First-principles data

Calculations on the band of the O-H stretch of weakly hydrogen-bonded OH bonded to Si (the higher in wavenumber of 2 such; 2 modes per cell) at the reacting site before the step O-SiMe3* + ZrCl4 → O-ZrCl3* + SiMe3Cl (earlier: SiMe3(NMe2) binds at O-H and loses NMe2 as HNMe2) on (101) surface of α-cristobalite SiO₂ with 4.9 Q³ silanols/nm² (1.6 nm² cell) with r²SCAN+rVV10 (remark: such values missed their lab check in r2SCAN+rVV10) yield an ω_harm (intensity-weighted mean) of 3751 cm^-1 and a harmonic frequency of the deuterated isotopologue (D replacing H) of 2732 cm^-1.